Computed values

Formula & Symmetry & System & Functional & Result \\
\hline
Sc8PtGa2 & C2/m & - & r2SCAN & Re(ε) at 633 nm -4.3; Im(ε) at 633 nm 17 \\
CsSrCrCl6 & P312 & - & HSE06 & magnitude of the largest Cr magnetic moment within atomic spheres 2.78 μ_B \\
La6GeSb2Te3 & C2/m & - & r²SCAN+rVV10 & average La Bader charge 1.56 e; average Ge Bader charge -1.94 e; average Sb Bader charge -1.68 e; average Te Bader charge -1.36 e \\
HoNiGa2 & Cmcm & - & r2SCAN & absolute value of eQV_zz/h at the gallium nucleus 26.3 MHz; highest-frequency Ga NQR line 13.2 MHz \\
Cr2(PO4)Br & P21/c & - & r²SCAN+U shifted to the HSE06 gap & refractive index in the long-wavelength limit 1.82; high-frequency dielectric constant ε∞ 3.31; RI at 589 nm 1.85; birefringence Δn at long wavelengths 0.072; birefringence (λ = 589 nm) 0.081; Abbe number 37 \\
NaMnNpBr6 & P-31c & Np-237 Moessbauer spectrometry & r2SCAN & isomeric shift of Np referred to NpAl2 28 mm/s \\
Sc2Pt4GaAl & P4/mmm & - & r2SCAN & formation enthalpy -1.10 eV atom⁻¹ \\
La3Mg2Ga & P-3m1 & - & r2SCAN & volume per atom 29.6 A^3/atom \\